Computed values

We ran HISS + one-dimensional multiphonon theory with HSE06 coupling on interstitial Au in 4H-SiC (P63mc) (net spin 1 μB at charge 0 and 0 μB at charge -1, in a metastable form at charge 0) (remark: one charge is never the lowest (negative U); such values missed their lab check badly, and real capture can be far faster) and found that its electron capture cross section by direct multiphonon emission at room temperature for the defect in charge state 0 is 8e-17 cm².
We ran HISS + one-dimensional multiphonon theory with HSE06 coupling on interstitial Si in zinc-blende SiGe (F-43m) (an ordered alloy, net spin 1 μB at charge +1 and 0 μB at charge 0) (remark: one charge is never the lowest (negative U); one vibration describes it poorly; such values missed their lab check badly, and real capture can be far faster) and found that its direct NMP hole capture cross section, 300 K, charge state 0 is 3.4e-14 cm².
When Mo substituting for Ga (MoGa) in GaN (total spin moment of 0 μB in the +3 charge state and 1 μB in the +2 charge state) is calculated with HSE06 + one-dimensional multiphonon theory (remark: other routes probably dominate; the repulsion is overstated; such values missed their lab check badly, and real capture can be far faster), the direct NMP hole capture cross section, 300 K, charge state +2 is 3.5e-22 cm², the direct NMP hole capture cross section, 150 K, charge state +2 is 1.8e-23 cm², the direct NMP hole capture cross section, 450 K, charge state +2 is 1.4e-21 cm², the hole capture coefficient Cp at room temperature by direct multiphonon capture, initial charge state +2 is 3.5e-15 cm³/s and the Ea of the hole-capture cross-section σp(T) around 300 K (initial charge state q = +2) is 0.10 eV.
When interstitial Ir in α-Al2O3 (R-3c) (net spin 1 μB at charge 0 and 0 μB at charge -1, in a metastable form at charge 0) is calculated with DD-r²SCAN + one-dimensional multiphonon theory with HSE06 coupling (remark: one charge is never the lowest (negative U); such values missed their lab check badly, and real capture can be far faster), the electron capture cross section by direct multiphonon emission at room temperature for the defect in charge state 0 is 7.2e-24 cm².